DFT results

According to r²SCAN+rVV10//rev-vdW-DF2, the reaction Al(C2H5)2(dmap)* → Al(C2H5)2* + dmap* on Al-terminated Ni2Al3(10-11) (dmap: 1-dimethylamino-2-propoxide) (remark: the same calculation in rev-vdW-DF2 missed its lab check) has an activation energy from the adsorbed reactant of 0.60 eV and an ETS relative to the gas-phase reactant of -1.46 eV.
At the PBE0-D3(BJ)/SMD//B3LYP-D4 level, HF-mediated Mo–O bond scission in the MoO3 model cluster MoO2(OH)-OMoO2OH in water (2 additional explicit water molecules, 1 M etchant, pathway in which the metal first binds the incoming group) (remark: this method missed its lab check; the metal has fewer neighbors than in many solids, so may react far more easily than its film; the metal may hold too few waters; ωB97M-V's barriers on metals are below measured ones; forms with a further bridge, which can be much lower, were left out) shows a Gibbs free energy barrier at 25 °C (largest rise from the reactants or any preceding minimum) of 45.9 kJ mol⁻¹ and a log10 k (Eyring, per bond, k in s⁻¹, 25 °C, 1 M etchant) of 4.7.
At the DFT (r2SCAN) level, the nitrogen–vacancy complex (N_i–V_Al) in Al3Zr [No. 139] (Al vacancy on Wyckoff position 4e, D023 type) shows a relaxation volume in a 200-site supercell of 3.5 Å3, a minimum interatomic distance between the defect atom and Al of 1.94 Å, a distance from the N defect atom to the center of the vacant site of 2.11 Å and a Q_Bader(N), defect atom of -2.38 e.
According to RPBE, BAs [No. 216] (tensile loading in the [210] direction, uniaxial stress state) has a true tensile stress at 1% strain of 2.62 GPa, a true tensile stress at 2.5% strain of 6.38 GPa, a true tensile stress at 5% strain of 12.1 GPa, a true tensile stress at 7.5% strain of 17.1 GPa, a true tensile stress at 10% strain of 21.4 GPa and a true tensile stress at 12.5% strain of 24.9 GPa.
According to hybrid DFT (HSE06), B on C's site next to P on Si's site in 4H-SiC [P63mc] (4H polytype, charge +1, spin 1/2, on the quasi-cubic site of C and the quasi-cubic site of Si, about C1 symmetry, nucleus: Si with 4 C at 1.88 to 1.91 Å, 4.78 Å from the atom with the most spin, mean of 2 alike) has an integrated spin magnetization in the atom's Voronoi volume of 0.012 electrons, a s-orbital spin population in the atom's PAW sphere of -0.001 electrons, an integrated p spin density inside the atomic PAW sphere of 0.007 electrons and a d-orbital spin population in the atom's PAW sphere of 0.006 electrons.
At the DFT (r2SCAN) level, an O vacancy with added F near the interface of monoclinic HfO2(001) on amorphous SiO2 (0.8 Å into the monoclinic HfO2 from interface 2) (remark: one site in one model; includes a wider rearrangement of the stack; not checked against measurements) shows a detachment energy of fluorine as a free atom, with the charge state staying at -1 of 6.63 eV and a binding energy (positive if bound) relative to a free F atom (Fermi level at the CBM of monoclinic HfO2) of 6.63 eV.
At the r²SCAN+rVV10 level, antipolar orthorhombic (Pbca) Hf0.5Zr0.5O2 doped with 6.25 cat.% Lu, charge-compensated by oxygen vacancies on 1.56% of the O sites (on a (111) polar-phase template at +2% epitaxial strain, in its own energetically favored orientation, one Hf15Zr15Lu2O63 quasirandom configuration) (remark: not checked against measurements) shows a smallest of the three pseudocubic lattice parameters of 5.073 Å, an intermediate edge length of the pseudocubic cell of 5.130 Å and a longest pseudocubic lattice parameter of 5.283 Å.
According to hybrid DFT (HSE06), a Ge atom (bonded to 1 O at 1.84 Å and 3 Ge at 2.49 to 2.55 Å; 0.0 Å from the defect's centre; 0.3 Å into the Ge from the interface) at a Ge dangling bond (backed by three Ge) (charge +1; 0.3 Å into the Ge from the interface) in a stack of Al2O3/Ge(001) stack (remark: one small model of the interface; includes a wider rearrangement of the stack) has an IAO partial charge on Ge in the ground state of 0.55 e.